Simulation summary

WC predicts that hexagonal Co$_6$Ge$_6$Zr (P6/mmm, #191) ((11$\bar{2}$0) in-plane biaxial strain of -1.6%) has an average DOS within approximately ±0.4 eV of the Fermi level of 0.736 states/eV per atom, an elastic strain energy of 9.395 meV per atom and a mean in-plane stress σ$_∥$ (positive = tensile) of -7.365 GPa. PBE gives monoclinic Co$_4$Fe$_7$Ni$_3$ (Pm, #6) ([001], [010] shear strain component = +2.25%) an average DOS within approximately ±0.4 eV of the Fermi level of 1.013 states/eV per atom, a degree of spin polarisation around E$_F$ of -44.37 % and a largest on-site spin moment of 2.619 μB. PBE predicts that monoclinic ordered Ta$_{0.5}$Nb$_{0.5}$C (Cm, #8) (ε_[100] = -3%, uniaxial) has an average DOS within approximately ±0.4 eV of the Fermi level of 0.332 states/eV per atom, an elastic strain energy of 14.92 meV per atom and a uniaxial stress σ (positive in tension) of -14.09 GPa. PBE predicts that Mg3CdCu4O8 (Amm2) has an average DOS within approximately ±0.4 eV of the Fermi level of 0.291 states/eV per atom. PW91 predicts that hexagonal Co$_3$GePd$_3$Si$_2$ (P$\bar{6}$, #174) (NSP calculation) (remark: doubtful) has an average DOS within approximately ±0.4 eV of the Fermi level of 0.932 states/eV per atom. PBE gives Li2SrTa2Te7 (I4/mmm) an average DOS within approximately ±0.4 eV of the Fermi level of 0.451 states/eV per atom. PBEsol gives monoclinic N$_3$Ti$_2$Zr (C2/m, #12) ((010) in-plane biaxial strain of +1.2%) an average DOS within approximately ±0.4 eV of the Fermi level of 0.399 states/eV per atom, an elastic strain energy of 4.864 meV per atom and a mean in-plane stress σ$_∥$ (positive = tensile) of 6.436 GPa. vdW-DF-cx gives monoclinic CoIr$_2$RuSi$_8$ (P2/m, #10) (ε_[010] = +1.5%, uniaxial) an average DOS within approximately ±0.4 eV of the Fermi level of 0.442 states/eV per atom.